r²SCAN+rVV10 predicts that Cs3ZnICl4 in I4/mcm has a magnetic moment of 0.0 μ_B/atom.
r2SCAN predicts that Ca2Ni3Ru3B4 in Cmmm has a magnetic moment of 0.0 μ_B/atom.